DFT results

tetragonal Ba<sub>2</sub>YBiO<sub>6</sub> in P4/mmm | DFT (PBEsol) (remark: doubtful) | harmonic average of the effective mass of holes over crystal directions 0.787 m₀
rhombohedral ZrNiSi<sub>4</sub> in R-3m | DFT (PBE) | crystal density 4.576 g/cc | mean nearest-neighbour distance 2.400 angstrom | length of lattice vector a 3.706 angstrom | lattice parameter c 24.00 angstrom | average Zr-site bond length (8 nearest neighbors) 2.785 angstrom